MoN (101̄0)/SrTiO₃ (100) by r²SCAN+rVV10 → interfacial dipole 0.53 eV